Calculated properties

wurtzite AlN [P63mc], Pt on Al's site, charge 0, spin 3/2, about C3v symmetry, nucleus: N with 3 Al at 1.87 Å and 1 Pt at 2.10 Å, 2.1 Å from the atom with the most spin / HSE06 / ¹⁴N principal hyperfine coupling constant (smallest in magnitude) 4.11 MHz / nitrogen-14 hyperfine interaction tensor eigenvalue with the middle absolute value 4.11 MHz / ¹⁴N HFC tensor principal value of greatest magnitude 12.8 MHz / core-polarization contribution to the ¹⁴N isotropic hyperfine coupling constant -4.15 MHz
c-boron nitride, zinc substituting for boron, charge 0, spin 1/2, about C3v symmetry, nucleus: N with 3 B at 1.50 to 1.53 Å and 1 Zn at 1.81 Å, 2.96 Å from the atom with the most spin, mean of 3 alike / HSE06 / ¹⁴N principal hyperfine coupling constant (smallest in magnitude) -1.67 MHz / nitrogen-14 hyperfine interaction tensor eigenvalue with the middle absolute value -1.74 MHz / ¹⁴N HFC tensor principal value of greatest magnitude 7.51 MHz / core-polarization contribution to the ¹⁴N isotropic hyperfine coupling constant -2.93 MHz
wurtzite GaN [P63mc], Ca on Ga's site, charge 0, spin 1/2, about Cs symmetry, nucleus: N with 4 Ga at 1.93 to 1.96 Å, 2.89 Å from the atom with the most spin, mean of 2 alike / HSE06 / ¹⁴N principal hyperfine coupling constant (smallest in magnitude) 0.63 MHz / nitrogen-14 hyperfine interaction tensor eigenvalue with the middle absolute value 0.64 MHz / ¹⁴N HFC tensor principal value of greatest magnitude 10.7 MHz / core-polarization contribution to the ¹⁴N isotropic hyperfine coupling constant -3.30 MHz